## barium indium tantalate in No. 123
LDA results
calculated smallest direct gap: 1.869 eV